Computed values

AgCrTe2 in R-3m, (11-20) surface, 5.9 Å film
functional: r2SCAN+rVV10
specific surface energy: 0.61 J/m^2

TiRuAgAl in I-4m2, (100)-oriented surface, 5.6 Å slab
functional: DFT (r2SCAN)
specific surface energy: 1.90 J/m^2

NaGaGeO4 in I-4, N replacing O, sublattice concentration 1/20
functional: hybrid DFT (HSE06)
cell parameter a: 5.098 Å
unit-cell edge length c: 7.888 Å
average bond length at the dopant site (2 nearest neighbors): 1.866 Å
relative change in volume per atom: 0.804 %

Co2Cu5 in Immm
functional: MS0
near-Fermi-level density of states (DOS, window half-width ≈ 0.2 eV): 0.363 states/eV per atom
DOS spin polarization near EF: -18.78 %
largest on-site spin moment: 1.782 μ_B

PdNiCu2 in R-3m, (11-20)-oriented surface, 6.5 Å slab
functional: AM05
workfunction: 4.31 eV

MoP in P3m1, Cu replacing Mo, sublattice concentration 1/18
functional: SOGGA
remark: doubtful: it includes the strain energy of another functional's geometry
energy of substitution: 2.56 eV

InAl5N5As in P3m1, neutral N monovacancy (site 2 of 5), 36-atom cell, chemical potentials of the pure elements
functional: TM
remark: doubtful: it includes the strain energy of another functional's geometry
E_f: 5.66 eV

PdAg4Zn5 in P4/mmm, (101)-oriented surface, 9.1 Å slab
functional: DFT (r2SCAN)
average nearest-neighbour interatomic distance: 2.626 Å
film thickness (nucleus to nucleus): 8.217 Å
minimum distance between any two atoms: 2.495 Å